crystal & symmetry & system & method & result \\
\hline
Cs$_{2}$Mn$_{3}$Te$_{4}$ & No. 21 & transition: Curie & PBE force theorem & Curie–Weiss temperature from the magnetic force theorem -1448 K \\
LuMn$_{4}$Si$_{2}$ & No. 136 & transition: Néel & PBE force theorem & Curie–Weiss temperature from the magnetic force theorem -573 K \\
TiFe3Co4 & Im-3m & transition: Curie & PBE force theorem & Curie–Weiss temperature from the magnetic force theorem 1445 K; magnon bandwidth from the magnetic force theorem 867 meV; coefficient D of the long-wavelength magnon dispersion ħω ≈ Dq² from the force theorem 461 meV Å² \\
MnFe$_{2}$Au & No. 99 & transition: Néel & PBE force theorem & Curie–Weiss temperature from the magnetic force theorem 804 K; magnon bandwidth from the magnetic force theorem 527 meV; magnon velocity from the magnetic force theorem 12.7 km/s \\
CuMn$_{2}$InTe$_{4}$ & No. 121 & transition: Néel & PBE force theorem & Curie–Weiss temperature from the magnetic force theorem -580 K; magnon bandwidth from the magnetic force theorem 56 meV; magnon velocity from the magnetic force theorem 28.7 km/s \\
TiFe4Co5 & P4/m & transition: Curie & PBE force theorem & Curie–Weiss temperature from the magnetic force theorem 1678 K; magnon bandwidth from the magnetic force theorem 902 meV; coefficient D of the long-wavelength magnon dispersion ħω ≈ Dq² from the force theorem 514 meV Å² \\
Mn$_{2}$Fe$_{3}$Co & No. 129 & transition: Néel & PBE force theorem & Curie–Weiss temperature from the magnetic force theorem 501 K \\
Cs2Mn7As4Te2 & Pmm2 & transition: Curie & PBE force theorem & Curie–Weiss temperature from the magnetic force theorem -2204 K \\
Zr$_{5}$MnTl$_{3}$ & No. 193 & transition: Néel & PBE force theorem & Curie–Weiss temperature from the magnetic force theorem -332 K; magnon bandwidth from the magnetic force theorem 27 meV \\
MnRuCl$_{6}$ & No. 15 & transition: Curie & PBE force theorem & Curie–Weiss temperature from the magnetic force theorem 289 K; magnon bandwidth from the magnetic force theorem 72 meV; coefficient D of the long-wavelength magnon dispersion ħω ≈ Dq² from the force theorem 257 meV Å² \\
Mn$_{2}$Ni$_{4}$GaGe & No. 166 & transition: Curie & PBE force theorem & Curie–Weiss temperature from the magnetic force theorem 571 K; magnon bandwidth from the magnetic force theorem 94 meV; coefficient D of the long-wavelength magnon dispersion ħω ≈ Dq² from the force theorem 293 meV Å² \\
NiTeO4 & Pnc2 & transition: Néel & PBE force theorem & Curie–Weiss temperature from the magnetic force theorem -232 K; magnon bandwidth from the magnetic force theorem 90 meV; magnon velocity from the magnetic force theorem 33.7 km/s \\
Rb$_{2}$Cr$_{3}$S$_{4}$ & No. 8 & transition: Néel & PBE force theorem & Curie–Weiss temperature from the magnetic force theorem -998 K; magnon bandwidth from the magnetic force theorem 135 meV; magnon velocity from the magnetic force theorem 36.3 km/s \\
Mn$_{2}$ZnPo$_{4}$ & No. 227 & transition: Curie & PBE force theorem & Curie–Weiss temperature from the magnetic force theorem 321 K; magnon bandwidth from the magnetic force theorem 56 meV; coefficient D of the long-wavelength magnon dispersion ħω ≈ Dq² from the force theorem 264 meV Å² \\
MnCrSeS & No. 8 & transition: Néel & PBE force theorem & Curie–Weiss temperature from the magnetic force theorem -1098 K \\
SrVHO$_{2}$ & No. 123 & transition: Néel & PBE force theorem & Curie–Weiss temperature from the magnetic force theorem -395 K; magnon bandwidth from the magnetic force theorem 164 meV; magnon velocity from the magnetic force theorem 38.2 km/s \\
Y$_{2}$Co$_{15}$Al$_{2}$ & No. 166 & transition: Curie & PBE force theorem & Curie–Weiss temperature from the magnetic force theorem 1137 K; magnon bandwidth from the magnetic force theorem 675 meV; coefficient D of the long-wavelength magnon dispersion ħω ≈ Dq² from the force theorem 615 meV Å² \\
MnNiGe & No. 216 & transition: Curie & PBE force theorem & Curie–Weiss temperature from the magnetic force theorem 939 K; magnon bandwidth from the magnetic force theorem 208 meV; coefficient D of the long-wavelength magnon dispersion ħω ≈ Dq² from the force theorem 455 meV Å² \\
Fe$_{4}$H & No. 121 & transition: Curie & PBE force theorem & Curie–Weiss temperature from the magnetic force theorem 2084 K; magnon bandwidth from the magnetic force theorem 847 meV; coefficient D of the long-wavelength magnon dispersion ħω ≈ Dq² from the force theorem 462 meV Å² \\